* TlAgTeO3 (space group Iba2, #45): r²SCAN and r²SCAN+rVV10 low-frequency dielectric constant 15
* BiInAl2S6 (space group C2/c, #15): r²SCAN low-frequency dielectric constant 16
* Ti3Pd4Sb4 (space group I-42m, #121): r²SCAN low-frequency dielectric constant 24
* La3YO6 (space group R-3, #148): r²SCAN low-frequency dielectric constant 16